DFT results

Q: What does DFT (PBEsol) give for In4As3Sb strained by −1.5%?
A: The energy above the binaries is 17.6 meV per atom.

Task: estimate the VASP (PBEsol with hybrid band edges) result for lithium-doped MgTe containing 48 mol% ZnTe, with a dopant concentration of 10^17.3 cm⁻³, grown at 600 °C and anion share 1.
Answer: log10 of the holes per cm³ 15.48, log10 of the compensating charge per cm³ 16.98 and supersaturation -0.421 eV